DFT results

DFT-PBEsol gives FeCo2NiB2 (Cm) ((010) biaxial strain, ε = +2%) a spin polarization near E_F of -47.68 %, a max. atomic spin moment m_s of 1.994 μB and an average of the two in-plane principal stresses (tension taken as positive) of 7.185 GPa.

revTPSS gives Nb2O5 (Pbam) a hole conductivity effective mass (directional harmonic mean) of 4.045 m_e.